Calculations on SiH2Cl adsorbed on Si-terminated CoSi2(111) precovered with 5.4 SiCl per nm² (1.12 nm² cell) with rev-vdW-DF2 (remark: this method missed its lab check on clean surfaces) yield a formation energy referenced to gas-phase SiH₄, HCl and H₂ of -1.62 eV and a weakening of adsorption relative to the clean surface (positive if weaker) of 0.13 eV.